Simulation summary

Ce substituting for Th in a sheet of Th2S2SeH2 (12.5% Ce) was studied in hybrid DFT (HSE06) (remark: doubtful), where its E_vac − E_CBM equals 5.47 eV.
monoclinic Al₃In₂P₄Sb(010) (Cm) (8.2-Å-thick slab) was studied in DFT-PBEsol, where its E_vac − E_CBM equals 4.23 eV.
Within DFT-PBEsol, a thin (110)-oriented layer of AuBa₂Sb (around 12 Å in thickness, indices relative to the ordered structure's axes, outermost Sb exchanged for Bi) is found to have an E_vac − E_CBM of 2.70 eV.
Within r2SCAN+D3(BJ), orthorhombic SnHfGe₂O₈(100) (Imm2) (9.8-Å-thick slab) is found to have an E_vac − E_CBM of 5.77 eV.
The (100) surface of Fr2HgF2Cl2 (I4/mmm) (12.4 Å film) was studied in HISS, where its E_vac − E_CBM equals 2.62 eV.
Within hybrid DFT (HSE06), a neutral vacancy on the S sublattice (V_S) (next to 1 Ti and 2 Zr) in a sheet of ordered Zr₀.₇₅Ti₀.₂₅S₂ (periodic cell with 36 atoms) (remark: doubtful) is found to have an E_vac − E_CBM of 4.97 eV.
The (010) surface of Ge3Si (Pmc21) (6.9 Å film, hydrogen-capped) was studied in hybrid DFT (HSE06), where its E_vac − E_CBM equals 3.12 eV.
rhombohedral SnGe₃Se₃Te(112̄0) (R3m) (4.0-Å-thick slab) was studied in DFT (LDA), where its E_vac − E_CBM equals 4.16 eV.
hexagonal magnesium nitride(101̄0) (P6₃/mmc) (9.0-Å-thick slab) was studied in TASK, where its E_vac − E_CBM equals 1.39 eV.
tetragonal plutonium oxybromide(100) (P4/nmm) (10.1-Å-thick slab) was studied in hybrid DFT (HSE06) (remark: doubtful), where its E_vac − E_CBM equals 1.98 eV.
Within HSE06+D3, a 2D slab of monoclinic HfTeSe₄ (C2/m) (thickness 1 layer) is found to have an E_vac − E_CBM of 4.40 eV.
Within DFT (LDA), orthorhombic ordered In₀.₅Al₀.₅S(010) (Ima2) (13.5-Å-thick slab) is found to have an E_vac − E_CBM of 3.83 eV.
trigonal Pb₆Se₅Te(101̄0) (P3̄m1) (7.5-Å-thick slab) was studied in rSCAN, where its E_vac − E_CBM equals 4.15 eV.
Within DFT-PBEsol, monoclinic OsSrO₃(001) (C2/m) (8.2-Å-thick slab) is found to have an E_vac − E_CBM of 4.04 eV.
Within DFT-PBEsol, tetragonal AlMg₂NaS₄(100) (I4̄2m) (9.0-Å-thick slab) is found to have an E_vac − E_CBM of 3.96 eV.
The (010) surface of SrAu2SnSe4 (I222) (7.9 Å film) was studied in DFT-PBEsol, where its E_vac − E_CBM equals 4.34 eV.
In experiments on SnO2 (P42/mnm), the electron affinity is 4.8 eV. Within HISS, orthorhombic stannic oxide(001) (Pnma) (16.9-Å-thick slab) is found to have an E_vac − E_CBM of 5.99 eV.
orthorhombic Ba₄P₂O(110) (Cmce) (16.2-Å-thick slab) was studied in vdW-DF-C09, where its E_vac − E_CBM equals 0.50 eV.
Ge substituting for Sn in a sheet of SnPtO4 (16.7% Ge) was studied in DFT-PBEsol, where its E_vac − E_CBM equals 5.22 eV.
Within r2SCAN+D3(BJ), monoclinic ordered Ga₀.₆Al₀.₄P(100) (C2) (12.9-Å-thick slab) is found to have an E_vac − E_CBM of 3.52 eV.
The (010) surface of HgZn3SSe3 (Cm) (4.0 Å film) was studied in DFT (r2SCAN), where its E_vac − E_CBM equals 3.61 eV.
The (10-11) surface of Ti2SnO6 (P-31m) (12.4 Å film) was studied in DFT (LDA), where its E_vac − E_CBM equals 5.40 eV.
The (100) surface of In2GaAsSb2 (I-4m2) (11.0 Å film) was studied in DFT (r2SCAN), where its E_vac − E_CBM equals 4.02 eV.
Within DFT-PBEsol, a neutral Sb vacancy (3-fold site) in a sheet of Sb2S3 (30-atom cell) (remark: doubtful: the cell isn't fully relaxed) is found to have an E_vac − E_CBM of 5.46 eV.
Within r2SCAN+rVV10, a substitutional Cu impurity at the Mn site (Cu_Mn) in a sheet of HMnCl₃ (on 1 of 6 sublattice sites) (remark: not the ground state; doubtful: the cell isn't fully relaxed) is found to have an E_vac − E_CBM of 6.21 eV.
tetragonal CuNa₂CsS₂(100) (I4/mmm) (7.4-Å-thick slab) was studied in DFT (r2SCAN) (remark: doubtful: the cells may differ in a second way, such as a distortion that only some of them made, so their differences needn't come from the stated change), where its E_vac − E_CBM equals 1.85 eV.
Within DFT (r2SCAN), the (001) surface of LiVSi2O6 (C2/c) (9.9 Å film) is found to have an E_vac − E_CBM of 5.10 eV.
A sheet of Pd2SeS3 (Pc) (3 layers) was studied in DFT (r2SCAN), where its E_vac − E_CBM equals 4.74 eV.
The (100) surface of GaAlSb2 (Pmn21) (17.3 Å film) was studied in DFT (r2SCAN), where its E_vac − E_CBM equals 3.87 eV.
Within PBEsol+D3(BJ), a 2D slab of tin sesquisulfide is found to have an E_vac − E_CBM of 4.54 eV.
Within HSE12s, cubic CrLaF₆(001) (Fm3̄m) (12.6-Å-thick slab) is found to have an E_vac − E_CBM of 3.04 eV.
tetragonal YCaSe₂F(100) (P4/nmm) (4.0-Å-thick slab) was studied in r2SCAN+D3(BJ)-ATM, where its E_vac − E_CBM equals 3.50 eV.